The (11-20) surface of AlP3 (R-3m) (10.6 Å film) was studied in PBEsol, where its VBM depth below vacuum equals 5.03 eV. Hf3N (R-3c) was studied in PET-OMAD-S (machine-learned potential), where its G_H equals 74.78 GPa, its VRH Young's modulus equals 190.8 GPa, its second-order elastic constant C11 equals 231.7 GPa, its second-order elastic constant C12 equals 95.77 GPa, its second-order elastic constant C13 equals 90.17 GPa and its second-order elastic constant C33 equals 263.7 GPa. Bi2Hg4KAs (P4/mmm) was studied in MGGAC, where its density of states within about 0.4 eV of the Fermi energy equals 0.363 states/eV per atom. Within r²SCAN+D3(BJ), a neutral vacancy on the Al sublattice (V_Al) in Al2CuAu7 (I4/mmm) (30-atom supercell) is found to have a density of states within about 0.4 eV of the Fermi energy of 0.306 states/eV per atom.